DFT results

1. cubic Ir₂ZnAl in Fm-3m: r2SCAN bulk resistivity at room temperature 2.7 μΩ cm
2. cubic Sc₆Al₂CN in Fm-3m: r2SCAN bulk resistivity at room temperature 21.8 μΩ cm
3. tetragonal BaCdIn₃ in I4mm: r2SCAN bulk resistivity at room temperature 24.5 μΩ cm
4. hexagonal Nb₃CoAl₃Si₂ in P-62m: PBEsol bulk resistivity at room temperature 44.5 μΩ cm
5. rhombohedral YNiGe₂ in R-3m: r2SCAN bulk resistivity at room temperature 15.8 μΩ cm
6. orthorhombic Sr₂ZnGa₃ in Pmm2: r2SCAN bulk resistivity at room temperature 36.4 μΩ cm
7. hexagonal LaYNi₄In₂ in P-6m2: PBEsol bulk resistivity at room temperature 23.0 μΩ cm
8. PtTiCuAl3 in Pmm2: r2SCAN bulk resistivity at room temperature 25.9 μΩ cm
9. Mg7Ga in P-6m2: PBEsol bulk resistivity at room temperature 10.6 μΩ cm
10. hexagonal LaScNi₄In₂ in P-6m2: r2SCAN bulk resistivity at room temperature 26.5 μΩ cm
11. orthorhombic VW₃ in Immm: PBEsol bulk resistivity at room temperature 4.1 μΩ cm
12. TiW5 in P-3m1: PBEsol bulk resistivity at room temperature 5.0 μΩ cm
13. hexagonal V₄ZnGeC₂ in P-6m2: PBEsol bulk resistivity at room temperature 43.9 μΩ cm
14. tetragonal HfRhPtMg in I-4m2: PBEsol bulk resistivity at room temperature 9.2 μΩ cm
15. BaAgAl6 in P4/mmm: r2SCAN bulk resistivity at room temperature 20.1 μΩ cm
16. trigonal Ta₂NbV₃C₃ in P3m1: r2SCAN bulk resistivity at room temperature 25.2 μΩ cm
17. orthorhombic Ir₃Mg in Cmmm, constrained to the Ir₃Zn lattice: r2SCAN bulk resistivity at room temperature 13.3 μΩ cm
18. orthorhombic TiTa₂Sb in Ama2: PBEsol (remark: doubtful) bulk resistivity at room temperature 105.1 μΩ cm
19. V7Cu in Im-3m: PBEsol bulk resistivity at room temperature 35.5 μΩ cm
20. L12 titanium trialuminide: r2SCAN (remark: doubtful: two programs disagree under PBEsol) bulk resistivity at room temperature 10.8 μΩ cm [experimental value: TiAl3 (phase not stated): resistivity 16.5 μΩ cm (fused sample)]
21. rhombohedral Pt₃Cu₅ in R-3m: PBEsol bulk resistivity at room temperature 8.2 μΩ cm
22. Ti2GaN in R3m: r2SCAN bulk resistivity at room temperature 23.3 μΩ cm
23. body-centered cubic tantalum: r2SCAN bulk resistivity at room temperature 14.3 μΩ cm [experimental value: resistivity 12.4 μΩ cm (bcc, 293 K)]
24. tetragonal MgSc₃Cu₂ in P4/mmm: r2SCAN bulk resistivity at room temperature 33.0 μΩ cm
25. hexagonal SrPd₃Au₂ in P6/mmm: r2SCAN bulk resistivity at room temperature 16.5 μΩ cm
26. hexagonal V₄SnC₂Se in P-6m2: r2SCAN bulk resistivity at room temperature 48.8 μΩ cm
27. cubic K₂TiTaO₆ in Fm-3m: PBEsol bulk resistivity at room temperature 44.7 μΩ cm
28. NbCoSi in P-62m: PBEsol (remark: doubtful) bulk resistivity at room temperature 145.3 μΩ cm
29. orthorhombic Ti₃Ru₄Cu in Pmmm, constrained to the Ti₃Ru₄Al lattice: PBEsol bulk resistivity at room temperature 29.5 μΩ cm
30. cubic RuRhGa₂ in Fm-3m: r2SCAN bulk resistivity at room temperature 4.3 μΩ cm
31. Heusler YAu2In in Fm-3m: PBEsol bulk resistivity at room temperature 20.4 μΩ cm
32. rhombohedral V₂GaC in R-3m: r2SCAN bulk resistivity at room temperature 24.6 μΩ cm